Calculated properties

According to r2SCAN+rVV10, the reaction Si-C + H2 → Si-H + H-C of one molecule with one Si-C bond in hydrogenated amorphous silicon carbonitride (SiCN:H) with 39% H (modelled as Si36N22C28H54) (at one 1.92 Å bond picked for a low transition state, with the attacked Si bonded to 2 N and 2 C, and the leaving C to 1 H and 3 Si at angles of 93°, 102° and 146° to the bond) (remark: the glass is a bond-switching model) has a zero-point energy correction to the pre-reaction complex energy (relative to the free gas and the empty glass) of 0.03 eV and a ZPE correction to ΔE_rxn (relative to the separated gas molecule and glass) of 0.28 eV.

At the r2SCAN+rVV10 level, the reaction P-O + NH3 → P-NH2 + H-O of one molecule with one P-O bond in PSG with a 1:8 P:Si atomic ratio (modeled as Si₃₂P₄O₇₄) (for cleavage of one 1.58 Å bond chosen for its low final-state energy, with attack on P bound to 4 O and the leaving O bridging 1 P and 1 Si at 147°) (remark: the glass is a bond-switching model; other bonds change too) shows a zero-point energy correction to the pre-reaction complex energy (relative to the free gas and the empty glass) of 0.18 eV.

At the r2SCAN+rVV10 level, the reaction Hf-O + H2O → Hf-OH + H-O of one molecule with one Hf-O bond in non-crystalline Hf₂Si₂O₅N₂ (at one 1.89 Å bond picked as typical, with the attacked Hf bonded to 3 O and 2 N, and the leaving O to 1 Si and 1 Hf at an angle of 157° to the bond) (remark: a learned potential made the glass) shows a zero-point energy correction to the pre-reaction complex energy (relative to the free gas and the empty glass) of 0.11 eV.

According to r2SCAN+rVV10, the reaction Si-O + H2 → Si-H + H-O of one molecule with one Si-O bond in organosilicate glass (SiCOH) with 25% of its bridges as Si-CH₂-Si (Si₃₂C₁₆O₄₈H₃₂ model) (for one 1.62 Å Si–O bond selected for low product energy, attacked Si coordinated by 4 O, leaving O by 2 Si, Si–O–Si angle 162°) (remark: the glass is a bond-switching model) has a zero-point energy correction to the pre-reaction complex energy (relative to the free gas and the empty glass) of 0.05 eV, a zero-point vibrational energy (ZPVE) correction to the saddle-point energy relative to the free molecule and the gas-free glass of 0.11 eV and a ZPE correction to ΔE_rxn (relative to the separated gas molecule and glass) of 0.25 eV.

According to r2SCAN+rVV10, the reaction Si-O + HF → Si-F + H-O of one molecule with one Si-O bond in SiOCN glass (H atomic fraction 11%, model stoichiometry Si₄₀O₄₀N₁₈C₁₀H₁₄) (for one 1.66 Å bond taken as typical, with O (2-fold coordinated by Si, bond angle 120°) displaced from the attacked Si (coordinated to 2 O, 1 N and 1 C)) (remark: the glass is a bond-switching model) has a zero-point energy correction to the pre-reaction complex energy (relative to the free gas and the empty glass) of 0.08 eV.

At the r2SCAN+rVV10 level, the reaction B-N + HF → B-F + H-N of one molecule with one B-N bond in amorphous SiBCN with 8% H (modelled as Si28B24N54C8H10) (at one 1.46 Å bond picked as typical, with the attacked B bonded to 3 N, and the leaving N to 1 B and 2 Si at angles of 81° and 83° to the bond) (remark: the glass is a bond-switching model; this glass's gap and easiest reactions may be those of defects) shows a zero-point energy correction to the pre-reaction complex energy (relative to the free gas and the empty glass) of 0.07 eV.

At the r2SCAN+rVV10 level, the reaction Si-C + H2O → Si-OH + H-C of one molecule with one Si-C bond in amorphous hydrogenated silicon carbonitride (a-SiCN:H) containing 21 at.% hydrogen (Si₄₆N₃₂C₂₆H₂₈ model) (at one 1.92 Å bond picked as typical, with the attacked Si bonded to 1 H, 1 N and 2 C, and the leaving C to 4 Si at angles of 97°, 111° and 119° to the bond) (remark: the glass is a bond-switching model; this glass's gap and easiest reactions may be those of defects) shows a zero-point energy correction to the pre-reaction complex energy (relative to the free gas and the empty glass) of 0.08 eV, a zero-point vibrational energy (ZPVE) correction to the saddle-point energy relative to the free molecule and the gas-free glass of -0.03 eV and a ZPE correction to ΔE_rxn (relative to the separated gas molecule and glass) of 0.09 eV.

At the r2SCAN+rVV10 level, the reaction Si-O + H2O → Si-OH + H-O of one molecule with one Si-O bond in non-crystalline HfSiO₄ (single site picked for low TS energy, d(Si–O) = 1.65 Å, attacked Si coordination 4 O, leaving O coordination 1 Si + 2 Hf, angles to the bond at that O = 102°, 127°) (remark: a learned potential made the glass; other bonds change too) shows a zero-point energy correction to the pre-reaction complex energy (relative to the free gas and the empty glass) of 0.13 eV.

According to r2SCAN+rVV10, the reaction Si-H + H2O → Si-OH + H2 of one molecule with one Si-H bond in amorphous Si:H at 10 at.% H concentration (cell composition H₁₂Si₁₀₈) (at one 1.5 Å bond picked for a low transition state, with the attacked Si bonded to H at 1.50, Si at 2.32, Si at 2.37 and Si at 2.38 Å, and the leaving H to 1 Si) (remark: a learned potential made the glass; other bonds change too; some cells of the glass have a lower form) has a zero-point energy correction to the pre-reaction complex energy (relative to the free gas and the empty glass) of 0.08 eV and a zero-point vibrational energy (ZPVE) correction to the saddle-point energy relative to the free molecule and the gas-free glass of -0.01 eV.

At the r2SCAN+rVV10 level, the reaction Si-CH3 + HCl → Si-Cl + CH4 of one molecule with one Si-CH3 bond in a-SiC:H with 42 at.% H (modeled as Si₄₀C₄₄H₆₀) (at one 1.89 Å bond picked as typical, with the attacked Si bonded to 3 C and 1 Si, and the leaving C to 3 H and 1 Si at angles of 107°, 107° and 119° to the bond) (remark: the glass is a bond-switching model) shows a zero-point energy correction to the pre-reaction complex energy (relative to the free gas and the empty glass) of 0.04 eV and a zero-point contribution to the reaction energy (referenced to the isolated molecule and the empty glass, by-product in the gas phase) of 0.07 eV.

At the r2SCAN+rVV10 level, the reaction Si-O + HCl → Si-Cl + H-O of one molecule with one Si-O bond in organosilicate glass (SiCOH) with one methyl group to each Si (modelled as Si22C22O33H66) (at one 1.61 Å bond picked as typical, with the attacked Si bonded to 3 O and 1 C, and the leaving O to 2 Si at an angle of 149° to the bond) (remark: the glass is a bond-switching model) shows a zero-point energy correction to the pre-reaction complex energy (relative to the free gas and the empty glass) of 0.05 eV and a ZPE correction to ΔE_rxn (relative to the separated gas molecule and glass) of 0.14 eV.

At the r2SCAN+rVV10 level, the reaction Si-O + H2 → Si-H + H-O of one molecule with one Si-O bond in non-crystalline SiO₂ (one scissile bond of 1.65 Å selected for a low-lying transition state, with 4 O around the target Si and 2 Si around the leaving O, whose other bond is at 157° to it) (remark: a learned potential made the glass) shows a zero-point energy correction to the pre-reaction complex energy (relative to the free gas and the empty glass) of 0.09 eV, a zero-point vibrational energy (ZPVE) correction to the saddle-point energy relative to the free molecule and the gas-free glass of 0.12 eV and a ZPE correction to ΔE_rxn (relative to the separated gas molecule and glass) of 0.27 eV.

At the r2SCAN+rVV10 level, the reaction Si-Si + HF → Si-F + H-Si of one molecule with one Si-Si bond in amorphous Si₅₂N₅₆H₁₆ (a model of Si-rich SiN:H at 13 at.% H concentration) (at one 2.44 Å bond picked for a low product, with the attacked Si bonded to 3 N and 1 Si, and the leaving Si to 3 N and 1 Si at angles of 90°, 114° and 119° to the bond) (remark: the glass is a bond-switching model) shows a zero-point energy correction to the pre-reaction complex energy (relative to the free gas and the empty glass) of 0.03 eV and a ZPE correction to ΔE_rxn (relative to the separated gas molecule and glass) of 0.07 eV.

According to r2SCAN+rVV10, the reaction Si-CH3 + HF → Si-F + CH4 of one molecule with one Si-CH3 bond in porous carbon-doped oxide (SiCOH) with a methyl-to-silicon ratio of 2:3 (Si₂₇C₁₈O₄₅H₅₄ supercell) (at one 1.84 Å bond picked for a low transition state, with the attacked Si bonded to O at 1.62, O at 1.62, O at 1.63 and C at 1.84 Å, and the leaving C to H at 1.09, H at 1.10, H at 1.10 and Si at 1.84 Å at angles of 110°, 111° and 111° to the bond) (remark: the glass is a bond-switching model) has a zero-point energy correction to the pre-reaction complex energy (relative to the free gas and the empty glass) of 0.08 eV, a zero-point vibrational energy (ZPVE) correction to the saddle-point energy relative to the free molecule and the gas-free glass of -0.01 eV and a zero-point contribution to the reaction energy (referenced to the isolated molecule and the empty glass, by-product in the gas phase) of 0.04 eV.

At the r2SCAN+rVV10 level, the reaction Si-O + HBr → Si-Br + H-O of one molecule with one Si-O bond in non-crystalline Si₂N₂O (single site chosen for a low-energy transition state: bond length 1.62 Å, Si under attack with 2 O and 2 N neighbors, departing O with 2 Si neighbors and a bond angle of 120°) (remark: a learned potential made the glass) shows a zero-point energy correction to the pre-reaction complex energy (relative to the free gas and the empty glass) of 0.08 eV.

According to r2SCAN+rVV10, the reaction Si-O + H2O → Si-OH + H-O of one molecule with one Si-O bond in non-crystalline Al₂SiO₅ (site selected as typical, Si–O distance 1.6 Å, first shell of 4 O for the attacked Si and 2 Si for the leaving O, Si–O–Si = 137°) (remark: a learned potential made the glass; other bonds change too) has a zero-point energy correction to the pre-reaction complex energy (relative to the free gas and the empty glass) of 0.12 eV.

According to r2SCAN+rVV10, the reaction Si-O + NH3 → Si-NH2 + H-O of one molecule with one Si-O bond in amorphous silicon oxycarbide with 9% C and no H (modelled as Si42C10O64) (at one 1.66 Å bond picked as typical, with the attacked Si bonded to 3 O and 1 C, and the leaving O to 2 Si at an angle of 129° to the bond) (remark: the glass is a bond-switching model; other bonds change too) has a zero-point energy correction to the pre-reaction complex energy (relative to the free gas and the empty glass) of 0.14 eV.

According to r2SCAN+rVV10, the reaction Ti-O + H2 → Ti-H + H-O of one molecule with one Ti-O bond in non-crystalline TiO₂ (one scissile bond of 1.83 Å selected for a low-lying transition state, with 6 O around the target Ti and 2 Ti around the leaving O, whose other bond is at 146° to it) (remark: a learned potential made the glass) has a zero-point energy correction to the pre-reaction complex energy (relative to the free gas and the empty glass) of 0.15 eV.

According to r2SCAN+rVV10, the reaction La-O + H2O → La-OH + H-O of one molecule with one La-O bond in non-crystalline LaAlO₃ (one typical site: 2.48 Å bond, attacked La with 8 O neighbors, leaving O with 4 La neighbors, angles to the bond 94°, 98° and 147°) (remark: a learned potential made the glass; other bonds change too) has a zero-point energy correction to the pre-reaction complex energy (relative to the free gas and the empty glass) of 0.12 eV.

At the r2SCAN+rVV10 level, the reaction B-O + HF → B-F + H-O of one molecule with one B-O bond in BSG oxide with a 4:15 B-to-Si atomic ratio (simulation cell Si₃₀B₈O₇₂) (one scissile bond (1.37 Å, chosen for a low TS), attacked B center bound to 3 O, leaving-group O to 1 B and 1 Si at 124° to the scissile bond) (remark: the glass is a bond-switching model) shows a zero-point energy correction to the pre-reaction complex energy (relative to the free gas and the empty glass) of 0.07 eV, a zero-point vibrational energy (ZPVE) correction to the saddle-point energy relative to the free molecule and the gas-free glass of -0.02 eV and a ZPE correction to ΔE_rxn (relative to the separated gas molecule and glass) of 0.09 eV.

According to r2SCAN+rVV10, the reaction B-N + H2 → B-H + H-N of one molecule with one B-N bond in amorphous sp²-bonded BN (at one 1.45 Å bond picked as typical, with the attacked B bonded to 3 N, and the leaving N to 3 B at angles of 116° and 130° to the bond) (remark: the glass is a bond-switching model) has a zero-point energy correction to the pre-reaction complex energy (relative to the free gas and the empty glass) of 0.18 eV.

At the r2SCAN+rVV10 level, the reaction Si-OH + H2O → Si-OH + H2O of one molecule with one Si-OH bond in amorphous Si₃₆O₇₅H₆ cell representing SiO₂ with one OH per six silicon atoms (for a single site chosen for its low-energy transition state, bond length 1.61 Å, the Si under attack bound to 4 O and the departing O to 1 H and 1 Si at 120° to that bond) (remark: the glass is a bond-switching model) shows a zero-point energy correction to the pre-reaction complex energy (relative to the free gas and the empty glass) of 0.11 eV and a zero-point vibrational energy (ZPVE) correction to the saddle-point energy relative to the free molecule and the gas-free glass of 0.03 eV.

At the r2SCAN+rVV10 level, the reaction Si-H + H2O → Si-OH + H2 of one molecule with one Si-H bond in amorphous silicon nitride with 20 at.% incorporated H (SiN:H, simulated as Si₄₄N₆₂H₂₆) (one typical 1.47 Å Si–H bond, bonded neighbours: 1 H and 3 N for the target Si, 1 Si for the outgoing H) (remark: the glass is a bond-switching model) shows a zero-point energy correction to the pre-reaction complex energy (relative to the free gas and the empty glass) of 0.11 eV, a zero-point vibrational energy (ZPVE) correction to the saddle-point energy relative to the free molecule and the gas-free glass of -0.04 eV and a zero-point contribution to the reaction energy (referenced to the isolated molecule and the empty glass, by-product in the gas phase) of -0.15 eV.

According to r2SCAN+rVV10, the reaction Si-Si + NH3 → Si-NH2 + H-Si of one molecule with one Si-Si bond in non-crystalline SiOₓ of composition x = 1.5 (Si₄₄O₆₆ cell) (one 2.42 Å bond screened for low saddle-point energy, nearest neighbours 2 O plus 2 Si for the attacked Si and 2 O plus 2 Si for the leaving Si, whose remaining bonds lie 102°, 111° and 117° from this one) (remark: the glass is a bond-switching model) has a zero-point energy correction to the pre-reaction complex energy (relative to the free gas and the empty glass) of 0.14 eV, a zero-point vibrational energy (ZPVE) correction to the saddle-point energy relative to the free molecule and the gas-free glass of 0.00 eV and a ZPE correction to ΔE_rxn (relative to the separated gas molecule and glass) of 0.03 eV.